DFT results

[r2SCAN+rVV10] BiCl6Lu [C2, No. 5]: electron mass within layers = 3.2 m_e, electron density of states mass = 5.6 m_e, effective density of conduction states at 300 K = 3.4e+20 per cm³, distance to the next conduction band = 0.27 eV, hole mass = 3.4 m_e, hole mass within layers = 3.4 m_e
[r2SCAN+rVV10] BiSe2 [P1, No. 1]: electron mass within layers = 0.24 m_e, electron density of states mass = 0.58 m_e, effective density of conduction states at 300 K = 1.1e+19 per cm³, distance to the next conduction band = 0.76 eV, hole mass = 0.78 m_e, hole mass within layers = 0.66 m_e
[r2SCAN+rVV10] AlBr6Ir [C2, No. 5]: electron mass within layers = 3.0 m_e, electron density of states mass = 5.9 m_e, effective density of conduction states at 300 K = 3.6e+20 per cm³, distance to the next conduction band = 0.09 eV, hole mass = 2.3 m_e, hole mass within layers = 2.5 m_e
[r2SCAN+rVV10] BrCrSe [Pmmn, No. 59]: electron mass within layers = 0.42 m_e, electron density of states mass = 2.1 m_e, effective density of conduction states at 300 K = 7.7e+19 per cm³, distance to the next conduction band of its spin = 0.00 eV, distance to the conduction bottom of the other spin = 1.43 eV, hole mass = 0.23 m_e
[r2SCAN+rVV10] Br2S2Ta [P-1, No. 2]: electron mass within layers = 1.1 m_e, electron density of states mass = 3.1 m_e, effective density of conduction states at 300 K = 1.4e+20 per cm³, distance to the next conduction band = 0.60 eV, hole mass = 2.6 m_e, hole mass within layers = 4.8 m_e
[r2SCAN+rVV10] weinschenkite (YPO4·2H2O): electron mass within layers = 0.55 m_e, electron density of states mass = 0.55 m_e, effective density of conduction states at 300 K = 1e+19 per cm³, distance to the next conduction band = 0.33 eV, hole mass = 7.9 m_e, hole mass within layers = 7.3 m_e
[r2SCAN+rVV10] C4H4O4Pb [P21/c, No. 14]: electron mass within layers = 1.0 m_e, electron density of states mass = 2.6 m_e, effective density of conduction states at 300 K = 1e+20 per cm³, distance to the next conduction band = 0.18 eV, hole mass = 3.3 m_e, hole mass within layers = 3.2 m_e
[r2SCAN+U+rVV10] Cl2Fe [C2/m, No. 12]: electron mass within layers = 1.5 m_e, electron density of states mass = 3.8 m_e, effective density of conduction states at 300 K = 1.9e+20 per cm³, distance to the next conduction band of its spin = 0.93 eV, hole mass = 6.9 m_e, hole mass within layers = 4.7 m_e
[r2SCAN+U+rVV10] Cl4CrMg [C2/c, No. 15]: electron mass within layers = 5.9 m_e, electron density of states mass = 9.7 m_e, effective density of conduction states at 300 K = 7.6e+20 per cm³, distance to the next conduction band of its spin = 0.00 eV, hole mass = 8.4 m_e, hole mass within layers = 5.7 m_e
[r2SCAN+rVV10] PPtS [Pbcn, No. 60]: electron mass within layers = 0.83 m_e, electron density of states mass = 4.9 m_e, effective density of conduction states at 300 K = 2.7e+20 per cm³, distance to the next conduction band = 0.00 eV, hole mass = 1.5 m_e, hole mass within layers = 1.9 m_e
[r2SCAN+rVV10] S4SnZr [Pmn21, No. 31]: electron mass within layers = 0.35 m_e, electron density of states mass = 1.8 m_e, effective density of conduction states at 300 K = 6.1e+19 per cm³, distance to the next conduction band = 0.00 eV, hole mass = 0.99 m_e, hole mass within layers = 3.9 m_e
[r2SCAN+rVV10] H3LiZn [P21/m, No. 11]: electron mass within layers = 0.48 m_e, electron density of states mass = 3.1 m_e, effective density of conduction states at 300 K = 1.4e+20 per cm³, distance to the next conduction band = 0.00 eV, hole mass = 0.76 m_e, hole mass within layers = 0.52 m_e
[r2SCAN+rVV10] DyI6Tb [C2, No. 5]: electron mass within layers = 0.73 m_e, electron density of states mass = 1.0 m_e, effective density of conduction states at 300 K = 2.6e+19 per cm³, distance to the next conduction band = 0.21 eV, hole mass = 1.3 m_e, hole mass within layers = 2.4 m_e
[r2SCAN+rVV10] ClCuF [Pmmn, No. 59]: electron mass within layers = 16 m_e, electron density of states mass = 11 m_e, effective density of conduction states at 300 K = 8.8e+20 per cm³, distance to the next conduction band of its spin = 0.01 eV, hole mass = 14 m_e, hole mass within layers = 14 m_e
[r2SCAN+rVV10] MnMo2Se4S2 [Cc]: electron mass within layers = 2.4 m_e, electron density of states mass = 5.1 m_e, effective density of conduction states at 300 K = 2.9e+20 per cm³, distance to the next conduction band of its spin = 0.00 eV, hole mass = 0.85 m_e, hole mass within layers = 0.89 m_e
[r2SCAN+rVV10] As2O8W [C2/m, No. 12]: electron mass within layers = 0.80 m_e, electron density of states mass = 2.2 m_e, effective density of conduction states at 300 K = 8.4e+19 per cm³, distance to the next conduction band = 0.01 eV, hole mass = 8.5 m_e, hole mass within layers = 5.7 m_e
[r²SCAN] F7HITl [P-1, No. 2]: electron mass within layers = 2.7 m_e, electron density of states mass = 5.0 m_e, effective density of conduction states at 300 K = 2.8e+20 per cm³, distance to the next conduction band = 0.00 eV, hole mass = 4.0 m_e, hole mass within layers = 3.4 m_e
[r2SCAN+rVV10] C7H7ClCoN2O4 [C2/c, No. 15]: electron mass within layers = 7.4 m_e, electron density of states mass = 8.0 m_e, effective density of conduction states at 300 K = 5.7e+20 per cm³, distance to the next conduction band of its spin = 0.09 eV, distance to the conduction bottom of the other spin = 1.47 eV, hole mass = 19 m_e
[r2SCAN+rVV10] C20H12Ag2O4 [C2/c, No. 15]: electron mass within layers = 11 m_e, electron density of states mass = 13 m_e, effective density of conduction states at 300 K = 1.2e+21 per cm³, distance to the next conduction band = 0.00 eV, hole mass = 2.5 m_e, hole mass within layers = 1.7 m_e
[r2SCAN+rVV10] potassium struvite (KMgPO4·6H2O): electron mass within layers = 0.52 m_e, electron density of states mass = 0.52 m_e, effective density of conduction states at 300 K = 9.3e+18 per cm³, distance to the next conduction band = 1.16 eV, hole mass = 19 m_e, hole mass within layers = 46 m_e
[r2SCAN+rVV10] GaTeI [Pmn21]: electron mass within layers = 0.29 m_e, electron density of states mass = 0.64 m_e, effective density of conduction states at 300 K = 1.3e+19 per cm³, distance to the next conduction band = 0.00 eV, hole mass = 0.78 m_e, hole mass within layers = 0.52 m_e
[r2SCAN+rVV10] C4H5CuN2S3 [P21/c, No. 14]: electron mass within layers = 4.6 m_e, electron density of states mass = 4.5 m_e, effective density of conduction states at 300 K = 2.4e+20 per cm³, distance to the next conduction band = 0.00 eV, hole mass = 1.6 m_e, hole mass within layers = 1.2 m_e
[r2SCAN+rVV10] SrCl2·2H2O [C2/c, No. 15]: electron mass within layers = 0.42 m_e, electron density of states mass = 0.41 m_e, effective density of conduction states at 300 K = 6.5e+18 per cm³, distance to the next conduction band = 1.55 eV, hole mass = 2.2 m_e, hole mass within layers = 1.6 m_e
[r2SCAN+rVV10] BiCrSe3 [P21/m, No. 11]: electron mass within layers = 0.45 m_e, electron density of states mass = 0.65 m_e, effective density of conduction states at 300 K = 1.3e+19 per cm³, distance to the next conduction band of its spin = 0.11 eV, distance to the conduction bottom of the other spin = 0.88 eV, hole mass = 0.57 m_e